Computed values

rutile SnO2 (space group #136), pair made of Ga replacing Sn and a H interstitial defect, charge +1, spin 1/2, about C1 symmetry, nucleus: Sn with 6 O at 2.03 to 2.22 Å, 4.9 Å from the atom with the most spin by PBEsol on HSE06 geometries (remark: the isotropic part lacks core polarization) => ¹¹⁹Sn isotropic hyperfine parameter 13.5 MHz, anisotropic part (A∥ − a)/2 of the ¹¹⁹Sn hyperfine interaction -0.41 MHz